DFT results

| Compound | Symmetry | Case | Theory | Remark | log10 diffusivity (m²/s, T = 100 °C) | log10 diffusivity (m²/s, T = 400 °C) | log10 diffusivity (m²/s, T = 800 °C) | Apparent activation energy of the diffusion coefficient at 400 °C [eV] | Common logarithm of the diffusion frequency factor D₀ in m²/s at 400 °C |
|---|---|---|---|---|---|---|---|---|---|
| trigonal Ni2Al3 | #164 | O hopping between interstitial positions, in the slowest direction, along [001] | r2SCAN + harmonic transition-state theory | not checked against measurements; a lower path may have been missed; reaching this path from the most stable site may cost more | -51.7 | -31.5 | -22.1 | 3.36 | -6.3 |